DFT results

| compound | symmetry | case | theory | remark | result |
|---|---|---|---|---|---|
| wurtzite GaN alloyed with In at 8.33% of the cation sites | - | (0001) film at +3% biaxial strain, one quasi-random Ga44In4N48 cell | r2SCAN+rVV10 | not checked against measurements | static dielectric constant perpendicular to c at fixed strain 10.90; low-frequency dielectric constant for E ∥ c, clamped cell 11.30 |
| W(110) (clean surface) | - | reaction C5H7O2* + H2 → Hacac + H* at a full inhibitor layer of acetylacetone (enol) (bound by Hacac → C5H7O2* + ½ H2; 2.7 per nm²), 1.48 nm² cell, gas at 10 Pa | transition-state theory on rev-vdW-DF2//r2SCAN+rVV10 | r2SCAN+rVV10 missed its lab check on layers' densities and losses | Arrhenius E_a of the reaction from the adsorbed state at 250 °C 0.48 eV; common logarithm of the forward reaction rate coefficient (per second, from the adsorbed state) at 250 °C 5.5; log10 k_r (reverse reaction, k_r in s⁻¹) at 250 °C 8.5; −k_B d ln k_des/d(1/T) of the gaseous product at 250 °C 2.17 eV; base-10 logarithm of the product desorption rate constant in s⁻¹ at 250 °C -0.3; log10 of the reaction probability per surface collision at 250 °C -16.1 |
| the first intermediate in the aqueous cleavage of the Nb-N bond of NbO(OH)2-NHNbO(OH)2 (a cluster model of the oxidised surface of a nitride of Nb) by H3PO4 | - | 3 further explicit waters, etchant at 1 mol/L, a path on which the metal first binds the new group; at this point: with the bond whole and a new group other than water on the metal | B3LYP-D4/C-PCM | - | r(Nb–N_leaving) 2.146 Å |
| one Mo atom on free-standing monolayer 1H-MoSe2 with O in place of one Se of the upper face | - | - | rev-vdW-DF2 on r2SCAN+rVV10 geometries | the same calculation in r2SCAN+rVV10 missed its lab check | E_ads at the most favorable site, referenced to the isolated atom, positive for binding 3.26 eV; saddle-point energy for permeation relative to the free atom -1.17 eV; lowest-energy-site energy with respect to an adatom on the pristine monolayer -2.14 eV; energy relative to an adatom on the pristine sheet at the transition state for passing through -0.06 eV |
| zinc-blende ZnSe | F-43m | P_Se, with the pure elements as reservoirs | r2SCAN with HSE06 band edges | not checked against measurements | defect formation energy with E_F halfway between the VBM and CBM 1.54 eV; lowest-formation-energy charge state at midgap -1 e |
| the gas-phase dissociative electron attachment e⁻ + Ni(MeCp)H → Ni(MeCp) + H⁻ | - | - | ωB97M-V//ωB97X-D3(BJ) | not checked against measurements | 0 K thermochemical threshold energy 2.06 eV |
| reaction HCl* → Cl* + H* on Mo/N-terminated β-Mo2N(001) | - | - | harmonic transition-state theory on RPBE//rev-vdW-DF2 | - | log10(k_f/s⁻¹) at 200 °C 11.7; log10(k_f/s⁻¹) at 300 °C 11.7; log10(k_f/s⁻¹) at 400 °C 11.7; log₁₀(k_−1/s⁻¹), reverse step, per site with θ = 1 for each reacting adsorbate, T = 300 °C -3.3; log10 of the reactive uptake coefficient per gas-surface collision at T = 300 °C -3.0 |
| low-density amorphous InGaZnO4 (5.24 g/cm³) | - | Zn atom (bonded to 4 O; 3.74 Å from the defect) at an O vacancy holding one H (charge +1; as H on metal; the missing O was bonded to 1 In, 1 Ga and 1 Zn; nearest metals In at 2.1 Å, Zn at 2.4 Å, Ga at 3.3 Å, In at 3.5 Å and Zn at 3.7 Å) | HSE06 on r2SCAN geometries | such values missed their lab check; a learned potential made the glass; includes a lasting rearrangement of the glass; the sign means little, as η is near 1 | ⁶⁷Zn quadrupole coupling C_Q (eQV_zz/h) -18.7 MHz |